First-principles data

| Compound | Symmetry | Functional | Remark | Result |
|---|---|---|---|---|
| WFeIrRh | I4̄m2, No. 119 | DFT (LDA) | - | magnetization M 0.58 μB per atom |
| AlGa₂PO₇ | Cm, No. 8 | optB88-vdW | doubtful: it includes the strain energy of another functional's geometry | ΔE_f -2.45 eV atom⁻¹ |